Formula	Symmetry	Functional	Remark	Magnetic moment per atom [μ_B/atom]
PdSn	Pnma	DFT (r2SCAN)	-	0.0
PtSbI	P4₂/mmc	r²SCAN+rVV10	-	0.0
Bi4Te3S3	R3m	r²SCAN+rVV10	-	0.0
CuZr4Se8	F-43m	DFT (r2SCAN)	-	0.0
Mg₈Hg₈Cd₁₆OSe₃₁	Cm	HSEsol	-	0.0
Hf2AlB	P63/mmc	DFT (r2SCAN)	-	0.0
Sc₃InS	Pnma	r²SCAN+rVV10	the magnetic order is undecided	0.2
Ca₃NBr₃	P2₁/m	DFT (r2SCAN)	-	0.0
cobalt digermanide	Cmce	DFT (r2SCAN)	-	0.0
TaPd₆Cu₅	Pmmm	DFT (r2SCAN)	-	0.0
Ga4SnS7	Pc	DFT (r2SCAN)	-	0.0
potassium barium phosphate	Pnma	r²SCAN+rVV10	-	0.0
Ti₉C₂O₄	P3̄c1	DFT (r2SCAN)	-	0.0
Ca₁₆N₈BrF₇	P1̄	hybrid DFT (HSE06)	-	0.0
KSbO₂	C2/c	DFT (r2SCAN)	-	0.0
Ca₆PbO₈	Fm3̄m	DFT (r2SCAN)	-	0.0
GaGeO₃	R3̄	DFT (r2SCAN)	-	0.0
LaPdSn	P6₃/mmc	DFT (r2SCAN)	-	0.2
LiGdTe₂	R3̄m	r²SCAN+rVV10	-	0.0
BiSc24In7S48	R3	r²SCANh	-	0.0
Zn2SnGeAs4	I-4	DFT (r2SCAN)	-	0.0
Ag₂PbSeS₂	Cmc2₁	HSE06+D3	-	0.0
Cs₂Cu₃NiF₁₀	C2/m	r²SCAN+U	-	0.1
Cd₁₅IrO₈Te₈	P1	DFT (r2SCAN)	-	0.0